Computed values

Task: estimate the HSEsol result for the (Ca(Ga)–Cd(Ga)) defect complex in wurtzite GaN (in its lowest form at each charge) (remark: the spin is unsure; not checked against measurements).
Answer: defect relaxation volume for q = 0 18.8 Å³, formation energy sensitivity to equibiaxial tensile strain in the (001) plane for the defect with charge 0, ∂E_form/∂ε -452 meV/% and strain coefficient of the formation energy for uniaxial stress along [100], tension positive, charge state q = 0 -151 meV/%

Q: What does HSEsol give for the (Al(Ge)–Si(Ge)) defect complex in rutile GeO2 (in its lowest form at each charge) (remark: not checked against measurements)?
A: The defect relaxation volume for q = 0 is -3.9 Å³.

Q: What does DD-r²SCAN give for Be on Al's site next to Si on Al's site in wurtzite AlN [P63mc] (in its lowest form at each charge) (remark: not checked against measurements)?
A: The relaxation volume in charge state +1 with the Fermi level at the valence band maximum is -4.7 Å³, the relaxation volume (charge state +1, electron reservoir at the CBM) is 2.3 Å³, the strain derivative of the defect formation energy, dE_f/dε, for biaxial tension in the (001) plane, q = +1, E_F at the VBM is 251 meV/% and the dE_f/dε (uniaxial stress ∥ [100], tensile ε > 0, q = +1, E_F = E_VBM) is 89 meV/%.

Q: What does DFT (r2SCAN) give for the point defect C(i) in α-Al2O3 (in its lowest form at each charge) (remark: a doubtful state; not checked against measurements)?
A: The relaxation volume in charge state -1 with the Fermi level at the valence band maximum is 12.8 Å³ and the relaxation volume (charge state -1, electron reservoir at the CBM) is 4.9 Å³.